Computed values

Compound, Space group, System, Theory, Aluminum-27 nuclear quadrupole coupling eQV_zz/h [MHz], Site spin magnetisation (Voronoi-cell integration) [electrons]
α-Al2O3, R-3c, "yttrium-on-aluminum substitution (YAl), charge +1, spin 1/2, about C1 symmetry, nucleus: Al with 6 O at 1.84 to 1.96 Å, 1.94 Å from the atom with the most spin", DD-PBE0 on HSE06 geometries, 3.99, -0.002